DFT results

TiMo4Al (C2/m)
functional: r2SCAN
density of states within about 0.2 eV of the Fermi level: 0.765 states/eV per atom

WPdTe3Se (P3m1)
functional: vdW-DF3-opt2
density of states within about 0.2 eV of the Fermi level: 0.461 states/eV per atom

MoZnO3 (R3c)
functional: WC
density of states within about 0.2 eV of the Fermi level: 0.535 states/eV per atom

cobalt disilicide (C2/m)
functional: HSE03
density of states within about 0.2 eV of the Fermi level: 0.303 states/eV per atom

A15 Nb3Si (Pm-3n), ε_biax = -0.75% in the (001) plane
functional: LDA
density of states within about 0.2 eV of the Fermi level: 1.307 states/eV per atom

La2Rh2PdSn3 (Amm2), +2% biaxial strain in the (001) plane, other dimensions held
functional: PBEsol
density of states within about 0.2 eV of the Fermi level: 0.696 states/eV per atom
energy relative to the unstrained cell: 11.21 meV/atom
mean in-plane stress, positive in tension: 3.792 GPa

InGa3BSb5 (R3m)
functional: PBEsol
density of states within about 0.2 eV of the Fermi level: 0.068 states/eV per atom

CoCr3 (Pm-3n)
functional: PBEsol
density of states within about 0.2 eV of the Fermi level: 1.433 states/eV per atom
spin polarisation near the Fermi level: -9.09 %
shear modulus (Hill average): 132.2 GPa
Young's modulus (Hill average): 341.9 GPa
elastic constant C11: 509.8 GPa
elastic constant C12: 157.3 GPa

Heusler GaMnCo2 (Fm-3m)
functional: rVV10
density of states within about 0.2 eV of the Fermi level: 0.601 states/eV per atom
mean Fermi velocity: 1.874 10⁵ m/s
spin polarisation near the Fermi level: 71.28 %
largest spin moment on one atom: 2.647 μB
measured: ordered moment 3 μB (L21, for Mn)

Rh3Mn2Sb (P-3m1)
functional: PBEsol
density of states within about 0.2 eV of the Fermi level: 0.601 states/eV per atom
spin polarisation near the Fermi level: -6.95 %
largest spin moment on one atom: 3.750 μB
magnetocrystalline anisotropy (positive for an easy axis): 0.025 meV/atom
magnetocrystalline anisotropy per volume (positive for an easy axis): 0.278 MJ/m³
orbital moment of the most magnetic element: 0.021 μB

Os3Mo (Pmmn), ε_biax = +1.5% in the (100) plane
functional: HSE06
density of states within about 0.2 eV of the Fermi level: 0.619 states/eV per atom
energy relative to the unstrained cell: 15.48 meV/atom
mean in-plane stress, positive in tension: 11.29 GPa

Co4FeZr (F-43m), ε_biax = -2.4% in the (001) plane
functional: GAM
density of states within about 0.2 eV of the Fermi level: 1.064 states/eV per atom
spin polarisation near the Fermi level: -66.02 %
largest spin moment on one atom: 2.922 μB

Pt4Pd (C2/m), -0.5% uniaxial strain parallel to [010]
functional: r2SCAN
density of states within about 0.2 eV of the Fermi level: 1.792 states/eV per atom
energy relative to the unstrained cell: 0.134 meV/atom
uniaxial stress, positive in tension: -0.888 GPa

Al2FePd6 (Fmmm)
functional: r2SCAN
density of states within about 0.2 eV of the Fermi level: 0.522 states/eV per atom
spin polarisation near the Fermi level: -40.70 %
largest spin moment on one atom: 3.361 μB

Mn4NiGa5 (P4/mmm), on the lattice of Mn4NiAl5
functional: v2-sregTM
density of states within about 0.2 eV of the Fermi level: 0.452 states/eV per atom
spin polarisation near the Fermi level: -20.10 %
largest spin moment on one atom: 2.596 μB

AlNbHf2 (Cmcm)
functional: TASK
density of states within about 0.2 eV of the Fermi level: 0.670 states/eV per atom

Mo2V (I4/mmm)
functional: r2SCAN
density of states within about 0.2 eV of the Fermi level: 0.486 states/eV per atom
mean Fermi velocity: 6.881 10⁵ m/s

dinickel germanide (P63/mmc), +1.6% uniaxial strain parallel to [11-20]
functional: PBEsol
density of states within about 0.2 eV of the Fermi level: 0.608 states/eV per atom
energy relative to the unstrained cell: 1.446 meV/atom
uniaxial stress, positive in tension: 2.578 GPa

MoTi4 (R-3m)
functional: LAK
density of states within about 0.2 eV of the Fermi level: 0.914 states/eV per atom

PdNiSrGe (P-6m2), at the lattice parameters of SrNiPdSi
functional: PBEsol
density of states within about 0.2 eV of the Fermi level: 0.566 states/eV per atom

Ga4MoVTi (I-4m2)
functional: r2SCAN
density of states within about 0.2 eV of the Fermi level: 0.601 states/eV per atom

SnU (R-3m), +1.6% uniaxial strain parallel to [0001]
functional: LDA
density of states within about 0.2 eV of the Fermi level: 2.438 states/eV per atom
mean Fermi velocity: 2.344 10⁵ m/s
spin polarisation near the Fermi level: 37.58 %
largest spin moment on one atom: 1.604 μB
energy relative to the unstrained cell: 3.320 meV/atom
uniaxial stress, positive in tension: 2.975 GPa

VHfTaTe6 (R3)
functional: v2-sregTM
density of states within about 0.2 eV of the Fermi level: 0.460 states/eV per atom
spin polarisation near the Fermi level: 22.77 %
largest spin moment on one atom: 1.744 μB

C15 Co2Sc
functional: HISS
density of states within about 0.2 eV of the Fermi level: 0.447 states/eV per atom
spin polarisation near the Fermi level: -48.25 %
largest spin moment on one atom: 1.735 μB